crystal, method, reactant Sn-O distance to the leaving group [Å], cumulative Wiberg-Mayer bond order of the leaving ligand to the remaining fragment, relaxed force constant (1/compliance constant) of the scissile bond [N/m], Bader charge of the leaving ligand in the reactant [e], non-ZPE-corrected dissociation energy to fragments in their unrelaxed geometries [kJ mol⁻¹]
the gas-phase reaction Sn(OtBu)4 → Sn(OtBu)3 + OtBu, PBE0-D3(BJ), 1.950, 0.73, 321, -0.61, 338
gas-phase reaction SnF4(OH2) → SnF4 + H2O, PBE0-D3(BJ), 2.278, 0.28, 71, 0.09, 100
the gas-phase reaction SnMe3(OSiH3) → SnMe3 + OSiH3, PBE0-D3(BJ), 1.987, 0.66, 279, -0.72, 437